DFT results

| Compound | Space group | System | Theory | Remark | Result | lab value |
|---|---|---|---|---|---|---|
| YNiAg | Cmcm | - | r²SCAN+rVV10 | - | DOS within ~0.2 eV of E_F 0.562 states/eV per atom | - |
| Pd₂In | R3m | - | PET-OMAD-S (machine-learned potential) | - | G_VRH 36.65 GPa; Hill-averaged Young's modulus 100.5 GPa; elastic stiffness constant C11 142.7 GPa; elastic stiffness constant C12 100.2 GPa; elastic stiffness constant C13 119.1 GPa; elastic stiffness constant C33 268.6 GPa | - |
| Na₂AcYS₄ | P2/m | - | M06-SX | - | calculated energy band gap 3.68 eV | - |
| MgPb₂SnS₄ | P2/m | -1.2% uniaxial strain along [100] | DFT (r2SCAN) | - | calculated energy band gap 0.00 eV | - |
| GeSi5 | I-4m2 | -2.4% uniaxial strain along [001] | DFT (LDA) | - | calculated energy band gap 0.18 eV | - |
| KN₃ (potassium azide) | R3̄m | - | DFT-PBEsol | - | lowest Γ-point phonon frequency excluding acoustic modes (imaginary reported as negative) 127.4 cm-1; orientationally averaged electronic relative permittivity ε_r,∞ 2.239; mean long-wavelength refractive index 1.496; birefringence (n_e − n_o) 0.386 | KN3 (I4/mcm): electronic permittivity 2.3, size of the birefringence 0.14 (at 589 nm, approximate value) |
| LiScSn₂O₆ | R3 | -1.2% uniaxial strain along [0001] | rigid-ion Morse (force field) | without LO-TO splitting | highest-frequency Γ mode without LO–TO splitting 801 cm-1 | - |
| ZrAu5Sb | P4/mmm | - | DFT (r2SCAN) | - | calculated energy band gap 0.00 eV | - |
| Hf₂Pt₂ZnHg | C2/m | +0.8% biaxial strain in the (001) plane | DFT-PBEsol | - | V/N 17.7 Å^3/atom | - |
| Sc₄Pt₄BiSb₃ | P4̄3m | - | DFT-PBEsol | - | heat of formation -1.13 eV atom⁻¹ | - |
| MoV₂N | P4/nmm | - | SevenNet-l3i5 (machine-learned potential) | - | heat of formation -0.29 eV atom⁻¹ | - |
| InSnSb | P3m1 | +1.5% uniaxial strain along [0001] | hybrid DFT (HSE06) | - | lowest Γ-point phonon frequency excluding acoustic modes (imaginary reported as negative) 69.71 cm-1 | - |